First-principles data

Q: What does rVV10 give for cubic Laves phase GdAl2?
A: The net magnetic moment is 2.46 μB per atom.
As measured, it has a saturation moment per atom of 2.3 μB (MgCu2 type (C15), 0 K).